HgP2 (0001) [R3m], P termination above P and Hg, from the bulk band edges | r²SCAN+rVV10 | electron affinity: 4.5 eV
BaLa2Te4 (001) [Cmcm], Te termination above La and, on the other side, BaTe termination above Te | r²SCAN+rVV10 | mean surface energy: 0.49 J/m² | filled surface states above valence top: 0.21 eV | mean tensile surface stress averaged over directions: -0.3 N/m